DFT results

| crystal | symmetry | method | formation energy from the elements [eV atom⁻¹] |
|---|---|---|---|
| NbSnS2Se2 | Pmm2 | PBE+D3(BJ) | -0.55 |